Calculations on F(i) in AlSc (space group No. 221) (most stable site, F next to 2 Al and 4 Sc) with r2SCAN yield a nearest F–Al separation of 2.08 Å, a nearest F–Sc separation of 2.38 Å and a separation of the fluorine atom from the closest ideal F-neighboring aluminum lattice site of 1.69 Å.

Calculations on interstitial F at the Σ9 (221)[1-10] symmetric tilt grain boundary in CsCl-type RuAl (3.75 solute atoms per nm²) with r2SCAN yield a nearest-neighbour F–Al spacing (minimum) of 1.80 Å, a nearest-neighbour F–Ru spacing (minimum) of 2.42 Å, a net atomic charge of the F solute from Bader analysis of -0.92 e and an expansion normal to the boundary relative to the clean boundary of 0.27 Å.

Calculations on fluorine trapped by the aluminum vacancy in Al3Sc (space group No. 221) (F next to 1 Al and 2 Sc) with r2SCAN yield a nearest F–Al separation of 1.82 Å, a nearest F–Sc separation of 2.32 Å and a F–vacancy distance (vacancy on the nearest ideal Al site) of 1.28 Å.

Calculations on migration of the F interstitial in Al3Ru2 (space group No. 139) (at the highest saddle for diffusion in three dimensions, F next to 2 Al and 2 Ru) with r2SCAN yield a nearest F–Al separation of 1.78 Å, a nearest F–Ru separation of 2.03 Å, a separation of the fluorine atom from the closest ideal F-neighboring aluminum lattice site of 1.42 Å and a fluorine hopping distance of 2.90 Å.